First-principles data

Task: estimate the rev-vdW-DF2//r2SCAN+rVV10 result for the reaction MoO2Cl2 → MoOCl2* + O* at a full inhibitor layer of butylphosphonic acid (bound by BuPO3H2 → PC4H10O3* + ½ H2; 5.4 per nm²) on bare (0001) face of cobalt (1.47 nm² periodic slab model) (remark: not checked against measurements; a higher saddle may lie on the way; an unconfirmed saddle; the inhibitors move aside, over an unknown barrier; the top may be a constrained point on the way into the layer).
Answer: apparent activation energy relative to the separated reactants 4.01 eV, barrier height measured from the adsorbed state 4.38 eV and shift of the transition-state energy by the inhibitor, inhibited less uninhibited surface, each at its best site 5.48 eV

Q: What does transition-state theory on optB88-vdW//r2SCAN+rVV10 give for the reaction [C2H3O2]* + MoO2Cl2 → Cl* + [C2H3O2]MoO2Cl* at a full inhibitor layer of acetic acid (bound by AcOH → C2H3O2* + ½ H2; 5.2 per nm²) on distorted cubic TaN(100), bare (1.54 nm² surface unit cell, gas-phase pressure of 10 Pa) (remark: not checked against measurements; an unconfirmed saddle; in the adsorbed product the ligand only bridges to the surface; its electronic state is in doubt; the ideal slab's distortion is peculiar to this cell; with estimated vibrations)?
A: The log10 k_r (reverse reaction, k_r in s⁻¹) at 400 °C is 7.7.

Q: What does transition-state theory on r2SCAN+rVV10 give for the reaction C8H18O3P* + H2 → OctPO3H2 + H* at a full inhibitor layer of octylphosphonic acid (bound by OctPO3H2 → PC8H18O3* + ½ H2; 5.4 per nm²) on bare Cu(111) (1.48 nm² cell, gas at 10 Pa) (remark: this method missed its lab check on layers' densities and losses; other bonds change too)?
A: The Arrhenius activation energy for product desorption into the gas phase at 250 °C is 1.26 eV, the log10 of the product desorption prefactor in s⁻¹ (250 °C) is 23.3 and the base-10 logarithm of the product desorption rate constant in s⁻¹ at 250 °C is 11.2.

Task: estimate the HSE06-D3(BJ)//r2SCAN+rVV10 result for the reaction RuEt(CO)2* + H2 → RuH(CO)2* + C2H6 on Cu2O(100) with 5.6 bridging OH per nm² (a model of copper's native oxide), carrying the product of O-H* + RuCpEt(CO)2 → O-RuEt(CO)2* + CpH (1.43 nm² periodic slab model) (remark: not checked against measurements; its electronic state is in doubt; the path was followed in a higher electronic state; the precursor's own reaction is doubtful).
Answer: final-state energy with products adsorbed, relative to reactants at infinite separation 0.11 eV and energy of desorption of the volatile product 0.36 eV

Q: What does r2SCAN+rVV10 give for the reaction GaMe3 → GaMe2* + Me* (GaMe3 = trimethylgallium) at a full inhibitor layer of butanethiol (bound by BuSH → C4H9S* + ½ H2; 5.6 per nm²), less one molecule per cell, on bare TiN(100) surface (1.78 nm² periodic slab model) (remark: not checked against measurements; from a constrained structure, not a true saddle; the inhibitors move aside, over an unknown barrier; the reference layer relaxed to a lower form)?
A: The apparent activation energy relative to the separated reactants is 0.57 eV, the barrier height measured from the adsorbed state is 0.99 eV and the shift of the transition-state energy by the inhibitor, inhibited less uninhibited surface, each at its best site is 0.76 eV.

Q: What does transition-state theory on r2SCAN+rVV10 give for the reaction C2H5S* + H2O → EtSH + OH* at a full inhibitor layer of ethanethiol (bound by EtSH → C2H5S* + ½ H2; 6.1 per nm²) on bare (110) face of tungsten (1.48 nm² surface unit cell, gas-phase pressure of 10 Pa) (remark: this method missed its lab check on layers' densities and losses)?
A: The Arrhenius activation energy E_a with the adsorbed state as initial state, T = 250 °C is 0.27 eV, the lg(A/s⁻¹) for the forward reaction of the adsorbed reactant, T = 250 °C is 8.2, the log k (base 10, k in s⁻¹) for the surface reaction from the adsorbed state at 250 °C is 5.6, the log10 k_r (reverse reaction, k_r in s⁻¹) at 250 °C is 11.8, the Arrhenius activation energy for product desorption into the gas phase at 250 °C is 1.29 eV and the log10 of the product desorption prefactor in s⁻¹ (250 °C) is 18.4.

Task: estimate the transition-state theory on rev-vdW-DF2//r2SCAN+rVV10 result for tetrakis(dimethylamido)hafnium adsorbed on a full inhibitor layer of (3-aminopropyl)triethoxysilane (bound by APTES + H* → SiC7H18NO2* + C2H6O; 1.7 per nm²) on a-HfO₂ (6.7 OH/nm²) (1.19 nm² surface unit cell, gas-phase pressure of 10 Pa) (remark: not checked against measurements; one patch of a glass that a learned potential made; with estimated vibrations).
Answer: log10 of the equilibrium fractional coverage by the intact molecule at 250 °C, ignoring reactions -8.5

Q: What does transition-state theory on rev-vdW-DF2//r2SCAN+rVV10 give for the reaction MoO2Cl2 → MoO2Cl* + Cl* at a full inhibitor layer of (dimethylamino)trimethylsilane (bound by SiMe3(NMe2) → SiC5H14N* + H*; 2.7 per nm²) on clean (111) face of CoSi₂ exposing a Si-Co-Si triple layer (1.10 nm² surface unit cell, gas-phase pressure of 10 Pa) (remark: not checked against measurements; from a constrained structure, not a true saddle; the inhibitors move aside, over an unknown barrier; the top may be a constrained point on the way into the layer; with estimated vibrations)?
A: The Arrhenius activation energy E_a with the adsorbed state as initial state, T = 400 °C is 0.65 eV, the log k (base 10, k in s⁻¹) for the surface reaction from the adsorbed state at 400 °C is 5.8, the log10 k_r (reverse reaction, k_r in s⁻¹) at 400 °C is 2.3 and the log10 of the forward rate per site in s⁻¹ at 400 °C, ignoring the reverse reaction is -3.9.